DFT results

* amorphous InGaZnO4 with a low mass density of 4.75 g cm⁻³, In atom (with a share of the trapped electrons; neighbours O at 2.07, 2.30 and 2.31 Å; nearest metal In at 2.80 Å; 1.41 Å from the defect) at an O vacancy holding one H (charge -1; as H on metal; the missing O was bonded to 2 In and 1 Zn; nearest metals In at 1.4 Å, In at 2.4 Å, Zn at 2.6 Å, Ga at 3.1 Å and In at 3.7 Å): HSE06 on r2SCAN geometries (remark: such values missed their lab check, which had only other elements; a learned potential made the glass; metals trap two of the electrons, and in HSE06 such forms are almost never as stable as charge +1) ¹¹⁵In quadrupole coupling C_Q (eQV_zz/h) -429 MHz, asymmetry parameter η of the electric field gradient tensor 0.15